Computed values

α-silicon nitride, palladium dopant on a silicon site (Pd(Si)), 6c Wyckoff site, 4-fold coordinated by nitrogen at 1.74 Å on average, optimal growth conditions for incorporation, palladium and silicon chemical potentials of -0.28 and -1.6 eV relative to the pure elements by r2SCAN with HSE06 band edges (remark: an unsure finite-size correction; not checked against measurements) → formation energy E_f of the defect with charge -3 for a Fermi level at the top of the valence band 17.44 eV, formation energy E_f of the defect with charge -4 for a Fermi level at the top of the valence band 22.14 eV
greenockite (cadmium sulfide), hafnium dopant on a cadmium site (Hf(Cd)), dopant-favourable growth limit, (Δμ_Hf, Δμ_Cd) = (-2.27, 0) eV with respect to the elements by r2SCAN+rVV10 with HSE06 band edges + a hydrogenic model with r2SCAN's band mass (remark: not checked against measurements) → formation energy E_f of the defect with charge 0 for a Fermi level at the top of the valence band 2.33 eV
monoclinic HfO2 (space group P21/c), interstitial Na, in the growth that favours it most, with chemical potentials relative to the elements of 0 eV for Na by r2SCAN with HSE06 band edges (remark: a lower state may be missing; not checked against measurements) → formation energy E_f of the defect with charge +1 for a Fermi level at the top of the valence band -1.70 eV, defect formation energy at mid-gap 1.14 eV
α-gallium nitride, iron dopant on a gallium site (Fe(Ga)), dopant-favourable growth limit, (Δμ_Fe, Δμ_Ga) = (-0.09, -0.27) eV with respect to the elements by r2SCAN with HSE06 band edges (remark: not checked against measurements) → formation energy E_f of the defect with charge +2 for a Fermi level at the top of the valence band 0.73 eV, formation energy E_f of the defect with charge +1 for a Fermi level at the top of the valence band 0.88 eV, formation energy E_f of the defect with charge 0 for a Fermi level at the top of the valence band 1.42 eV, formation energy E_f of the defect with charge -1 for a Fermi level at the top of the valence band 4.46 eV, defect formation energy at mid-gap 1.42 eV
bixbyite indium oxide, hydrogen at an interstitial site (H(i)), at the chemical-potential limit giving the lowest formation energy, Δμ(H) = -0.71 eV (elemental reference) by r2SCAN with HSE06 band edges (remark: a lower state may be missing; not checked against measurements) → formation energy E_f of the defect with charge +1 for a Fermi level at the top of the valence band -1.87 eV, defect formation energy at mid-gap -0.57 eV
ZnTe (space group F-43m), interstitial Ni, in the growth that favours it most, with chemical potentials relative to the elements of 0 eV for Ni by r2SCAN+rVV10 with HSE06 band edges (remark: a lower state may be missing; not checked against measurements) → formation energy E_f of the defect with charge +2 for a Fermi level at the top of the valence band 1.11 eV, formation energy E_f of the defect with charge +1 for a Fermi level at the top of the valence band 1.06 eV, formation energy E_f of the defect with charge 0 for a Fermi level at the top of the valence band 1.77 eV, formation energy E_f of the defect with charge -1 for a Fermi level at the top of the valence band 4.10 eV, formation energy E_f of the defect with charge -2 for a Fermi level at the top of the valence band 6.49 eV, defect formation energy at mid-gap 1.77 eV
2H-MoSe2 (space group P63/mmc), interstitial Ni, in the growth that favours it most, with chemical potentials relative to the elements of 0 eV for Ni by r2SCAN+rVV10 with HSE06 band edges (remark: a lower state may be missing; not checked against measurements) → formation energy E_f of the defect with charge +1 for a Fermi level at the top of the valence band 0.66 eV, formation energy E_f of the defect with charge 0 for a Fermi level at the top of the valence band 0.87 eV, defect formation energy at mid-gap 0.87 eV
1T-hafnium disulfide (space group P-3m1, no. 164), tantalum at an interstitial site (Ta(i)), using elemental reference phases for the atomic chemical potentials by DFT-HSE06 (remark: a lower state may be missing; not converged with the cell's size; an unsure finite-size correction; a hybrid suits this metal reservoir poorly; not checked against measurements) → formation energy E_f of the defect with charge +5 for a Fermi level at the top of the valence band -4.27 eV
paratellurite (tellurium dioxide), sulfur dopant on an oxygen site (S(O)), dopant-favourable growth limit, (Δμ_S, Δμ_O) = (-1.02, -1.58) eV with respect to the elements by r2SCAN with HSE06 band edges (remark: not checked against measurements) → formation energy E_f of the defect with charge +4 for a Fermi level at the top of the valence band -3.55 eV, formation energy E_f of the defect with charge +3 for a Fermi level at the top of the valence band -1.51 eV, formation energy E_f of the defect with charge +2 for a Fermi level at the top of the valence band -0.57 eV, formation energy E_f of the defect with charge 0 for a Fermi level at the top of the valence band 2.18 eV, formation energy E_f of the defect with charge -1 for a Fermi level at the top of the valence band 6.06 eV, formation energy E_f of the defect with charge -2 for a Fermi level at the top of the valence band 8.80 eV
ordered In0.125Al0.875N (space group Cm, no. 8), germanium dopant on an indium site (Ge(In)), ordered alloy, Ge and In chemical potentials of -0.1 and 0 eV, respectively, referenced to the pure elements by r2SCAN with HSE06 band edges (remark: not checked against measurements) → formation energy E_f of the defect with charge +1 for a Fermi level at the top of the valence band -3.46 eV, formation energy E_f of the defect with charge -1 for a Fermi level at the top of the valence band 5.96 eV, defect formation energy at mid-gap -1.20 eV
ceria (CeO2), tungsten dopant on a cerium site (W(Ce)), dopant-favourable growth limit, (Δμ_W, Δμ_Ce) = (-0.29, -4.6) eV with respect to the elements by r2SCAN with HSE06 band edges (remark: not checked against measurements) → formation energy E_f of the defect with charge +2 for a Fermi level at the top of the valence band -4.60 eV, defect formation energy at mid-gap -0.97 eV
zinc blende gallium arsenide, fluorine at an interstitial site (F(i)), at the chemical-potential limit giving the lowest formation energy, Δμ(F) = -3.58 eV (elemental reference) by r2SCAN with HSE06 band edges (remark: a lower state may be missing; not checked against measurements) → formation energy E_f of the defect with charge +1 for a Fermi level at the top of the valence band 1.89 eV, formation energy E_f of the defect with charge -1 for a Fermi level at the top of the valence band 2.08 eV, defect formation energy at mid-gap 1.40 eV